DFT-PBE run on PbZnPF [P4/nmm] (remark: doubtful: the gap is so narrow that the bands may be inverted) finished: average electron effective mass = 0.24 m₀
DFT-PBEsol run on CrB-type SrSi, (001) face, 10.1 Å film (remark: doubtful: it includes the strain energy of another functional's geometry) finished: specific surface energy = 0.81 J m⁻²
DFT-PBEsol run on ZrNF [F-43m], (110) face, 9.1 Å film finished: mean nearest-neighbour (NN) spacing = 2.145 Å, z_max − z_min of the slab's atomic positions = 8.112 Å, minimum nearest-neighbour distance = 2.041 Å
DFT-PBE run on Hf2TiVO8 [Pm], indium dopant on a hafnium site (In_Hf) (site 1 of 2), 1 in 4 finished: total spin moment m_s of the cell = 0.999 Bohr magnetons, largest local spin magnetic moment μ_spin = 0.710 Bohr magnetons